According to r2SCAN, CuAu5Zn4 [P4/mmm] has a real permittivity ε′ at 633 nm of -14 and an imaginary part of the dielectric constant at a wavelength of 633 nm of 6.6.
According to r2SCAN, WC-type VN has a real permittivity ε′ at 633 nm of 22 and an imaginary part of the dielectric constant at a wavelength of 633 nm of 18.
According to r2SCAN, HfNb8B12 [Immm] has a real permittivity ε′ at 633 nm of 1.7 and an imaginary part of the dielectric constant at a wavelength of 633 nm of 20.
According to r2SCAN, Ca3ScSe4 [P4/mmm] has a real permittivity ε′ at 633 nm of 3.1 and an imaginary part of the dielectric constant at a wavelength of 633 nm of 0.56.
According to r2SCAN, Pt9CuSn2 [P4/mmm] has a real permittivity ε′ at 633 nm of -6.5 and an imaginary part of the dielectric constant at a wavelength of 633 nm of 38.
At the r2SCAN level, BaIr12B6 [R-3m] shows a real permittivity ε′ at 633 nm of 2.1 and an imaginary part of the dielectric constant at a wavelength of 633 nm of 25.
At the r2SCAN level, BaAg2Au [R3m] shows a real permittivity ε′ at 633 nm of -7.4 and an imaginary part of the dielectric constant at a wavelength of 633 nm of 9.2.
According to r2SCAN, Ba2Pd6AgSb [C2/m] has a real permittivity ε′ at 633 nm of 1.4 and an imaginary part of the dielectric constant at a wavelength of 633 nm of 19.